First-principles data

Compound & Symmetry & Functional & Remark & TaPt3–NbPt3 mixing energy (Pmmn endmembers as reference) [meV atom⁻¹] \\
\hline
Pt12Nb3Ta & Fmm2, No. 42 & r²SCAN+D3(BJ) & doubtful: it includes the strain energy of another functional's geometry & -0.131 \\
Pt6NbTa & Pmm2, No. 25 & r²SCAN+D3(BJ) & doubtful: it includes the strain energy of another functional's geometry & -0.074 \\